r2SCAN+rVV10 predicts that IrBi₂ in C2/m, monoclinic has a theoretical E_gap of 0.00 eV. Experimentally, IrBi2 (monoclinic, P21/c) has a band gap of 0 eV (a metal, no gap).

r2SCAN+rVV10 with HSE06 band edges gives a Cu-site vacancy in Cu₂MoSe₄ in P-42m, tetragonal an unpaired electron number in the q = 0 state of 1 and an unpaired electron number in the q = -1 state of 0.00.

DFT (r2SCAN) predicts that mullite-type Bi₂Ga₂Al₂O₉(100) (top layer Bi, then Ga) has an occupied surface-state energy referenced to the valence band top of 0.80 eV and a mean in-plane tensile surface stress of -0.4 N/m.

r2SCAN+rVV10 gives the (10-12) surface of NiAs-type MgTe in P63/mmc (ending in Te over 2 Mg) an occupied surface-state energy referenced to the valence band top of 0.13 eV and a mean in-plane tensile surface stress of 0.9 N/m.